Computed values

Formula	System	Functional	Remark	Solution energy at the lowest site (from the free gas, negative if bound, median over 5 cells) [eV]
amorphous LaAlO3 network	one N2 molecule	PBE0-D3(BJ) on r2SCAN+rVV10 geometries	not checked against measurements; a learned potential made the glass; in some cells counted from a lower form of the glass	0.63
BSG dielectric containing four boron atoms per 15 silicon atoms (represented by Si30B8O72)	one NH3 molecule	rev-vdW-DF2 on r2SCAN+rVV10 geometries	not checked against measurements; the glass is a bond-switching model	-1.02
amorphous HfAl2O5	one Ar atom	PBE0-D3(BJ) on r2SCAN+rVV10 geometries	not checked against measurements; a learned potential made the glass; in some cells counted from a lower form of the glass	1.51